AgBGeO4 [I-4] / PET-OMAD-S (machine-learned potential) / frequency of the lowest Γ-point optical mode (negative values denote imaginary frequencies): 100.3 cm-1 / directionally averaged lattice thermal conductivity κ_L at 300 K: 4.393 W/m-K / phonon thermal conductivity κ_ph in the plane normal to c at 300 K: 4.569 W/m-K / κ_ph ∥ c at 300 K: 4.043 W/m-K / Tr(κ_L)/3 at 300 K with zero isotopic mass variance: 4.433 W/m-K
AsLiOSr₂ [P4/mmm, no. 123] / B1WC / calculated lowest direct band-gap energy E_dir: 0.669 eV